Simulation summary

cubic Mg<sub>2</sub>Ca<sub>6</sub>O (Fm-3m, #225), nitrogen substituting for oxygen, 1-in-4 replacement by r2SCAN -> lattice parameter along the a axis 10.26 Å, average nearest-neighbor distance at the 6-coordinate dopant site 2.429 Å, ΔV<sub>atom</sub>/V<sub>atom</sub> 0.613 %
tetragonal PtCo(001) slab (P4/nmm, #129), 14.4 Å thick film by HSE12s -> calculated bandgap energy 0.00 eV; vs measured: bulk PtCo (phase not stated): band gap 0 eV (metallic, no gap)